Calculated properties

Cs2FeAuF6 [Fm-3m] | PBE with spin-orbit coupling, self-consistent | MAE per unit volume K (SCF, PBE): -1.12 MJ/m³ | magnetic anisotropy energy (MAE) per magnetic atom from self-consistent PBE calculations: -1.229 meV
Mn3Bi2 [Ibam] | PBE with spin-orbit coupling, self-consistent | MAE per unit volume K (SCF, PBE): 3.21 MJ/m³ | magnetic anisotropy energy (MAE) per magnetic atom from self-consistent PBE calculations: 0.774 meV